Simulation summary

Formula	Space group	Method	Result	measured
cubic PtMgGe	F-43m	GGA-PBEsol	mass per unit volume 8.85 g cm⁻³; formation energy with respect to competing phases 80 meV/atom; Fermi-level density of states 0.448 per eV per atom	-
ScTc2	I4/mmm	r²SCAN	mass per unit volume 8.32 g cm⁻³; formation energy with respect to competing phases 82 meV/atom; cohesive energy 5.76 eV/atom; Fermi-level density of states 0.50 per eV per atom	-
r-boron monosulfide	-	optB86b-vdW	mass per unit volume 2.60 g cm⁻³; formation energy with respect to competing phases -62 meV/atom	-
cubic SnCu3	Pm-3m	r²SCAN+rVV10	mass per unit volume 9.28 g cm⁻³; cohesive energy 3.91 eV/atom; Fermi-level density of states 0.268 per eV per atom	SnCu3 (phase not stated): density 8.9 g/cm³ (298 K)
rhombohedral Cr12Ni8Tl3Cs5O48	R3	r²SCAN+U	mass per unit volume 4.67 g cm⁻³; formation energy with respect to competing phases -4 meV/atom	-
orthorhombic Li5Ge3Sb	Amm2	GGA-PBEsol	mass per unit volume 4.03 g cm⁻³; Fermi-level density of states 0.30 per eV per atom	-
Ta6Fe7	R-3m	r²SCAN	mass per unit volume 13.21 g cm⁻³; formation energy with respect to competing phases -4 meV/atom; cohesive energy 6.28 eV/atom; Fermi-level density of states 0.78 per eV per atom	-
trigonal Ba3C6F5	P3m1	r²SCAN	mass per unit volume 4.68 g cm⁻³; formation energy with respect to competing phases 47 meV/atom; cohesive energy 6.24 eV/atom; Fermi-level density of states 0.12 per eV per atom	-
monoclinic HgGe2O5	C2/c	r²SCAN	mass per unit volume 7.54 g cm⁻³; formation energy with respect to competing phases 40 meV/atom; cohesive energy 4.23 eV/atom	-
monoclinic Zr4MgN6	C2/m	r²SCAN	mass per unit volume 5.54 g cm⁻³; formation energy with respect to competing phases 26 meV/atom; cohesive energy 6.55 eV/atom	-
monoclinic NbTaAl2Sr2O10	P2/c	r²SCAN	mass per unit volume 5.18 g cm⁻³; cohesive energy 6.62 eV/atom	-
orthorhombic PtLaSb3	Pbcm	r²SCAN	mass per unit volume 8.77 g cm⁻³; cohesive energy 4.29 eV/atom; Fermi-level density of states 0.283 per eV per atom	-
tetragonal Al3La4	I4/mmm	r²SCAN	mass per unit volume 5.13 g cm⁻³; formation energy with respect to competing phases 90 meV/atom; cohesive energy 4.10 eV/atom; Fermi-level density of states 0.51 per eV per atom	-
La4Sn3GeO14	R-3m	r²SCAN	mass per unit volume 6.71 g cm⁻³; formation energy with respect to competing phases 31 meV/atom; cohesive energy 5.92 eV/atom	-
orthorhombic Nb5Sr2NaO10	Pmc2_1	r²SCAN	mass per unit volume 5.88 g cm⁻³; formation energy with respect to competing phases 20 meV/atom; cohesive energy 6.40 eV/atom	-
tetragonal mercury indium selenide	I-42m	r²SCAN	mass per unit volume 6.08 g cm⁻³; formation energy with respect to competing phases -27 meV/atom; cohesive energy 2.79 eV/atom	HgIn2Se4 (defect chalcopyrite, I-4): density 6.3 g/cm³
cubic neodymium oxyhydride	F-43m	r²SCAN+rVV10	mass per unit volume 6.35 g cm⁻³; formation energy with respect to competing phases 35 meV/atom	-
WCoPt	Imm2	r²SCAN	mass per unit volume 17.53 g cm⁻³; formation energy with respect to competing phases 95 meV/atom; cohesive energy 6.20 eV/atom; Fermi-level density of states 0.54 per eV per atom	-
CuAlTe2	P-4m2	r²SCAN	mass per unit volume 5.24 g cm⁻³; formation energy with respect to competing phases 8 meV/atom; cohesive energy 3.42 eV/atom	CuAlTe2 (chalcopyrite, I-42d): density 5.5 g/cm³
trigonal Pb2CaTeO6	P-3	r²SCAN	mass per unit volume 5.83 g cm⁻³; formation energy with respect to competing phases 260 meV/atom; cohesive energy 4.17 eV/atom	Pb2CaTeO6 (monoclinic): density 7.888 g/cm³ (X-ray density)
orthorhombic IrPTe	Pbca	r²SCAN	mass per unit volume 10.25 g cm⁻³; formation energy with respect to competing phases 36 meV/atom; cohesive energy 4.81 eV/atom	-
tetragonal RuAgO4	I4_1/a	r²SCAN	mass per unit volume 5.88 g cm⁻³; formation energy with respect to competing phases 16 meV/atom; cohesive energy 4.08 eV/atom	-
Ni2B	Fm-3m	r²SCAN	mass per unit volume 7.62 g cm⁻³; formation energy with respect to competing phases 38 meV/atom; cohesive energy 5.42 eV/atom; Fermi-level density of states 0.40 per eV per atom	Ni2B (I4/mcm): density 7.9 g/cm³ (298 K)
monoclinic As2Te2Se	P2_1/c	r²SCAN+rVV10	mass per unit volume 5.46 g cm⁻³; formation energy with respect to competing phases 43 meV/atom; cohesive energy 2.77 eV/atom	-